Compound; Space group; Theory; Remark; Magnetic moment [μB per atom]
CdTi2Sb3; P-4m2; r2SCAN; -; 0.00
BiCaBa2O6; Fm-3m; r²SCAN+rVV10; -; 0.10
Be4LiNa3Sb4; P-3m1; HSE06+D3; -; 0.00
Ni11Ge3S2; I4/mmm; r²SCAN+rVV10; the magnetic order is undecided; 0.00
Pd2Sr3O5; Immm; r2SCAN; -; 0.00
Al4Ni3O9; C2/m; r2SCAN; -; 0.00
Cu3HfTa3O11; P63/m; r²SCAN+U; -; 0.00
AcAsSe; Pnma; r2SCAN; -; 0.00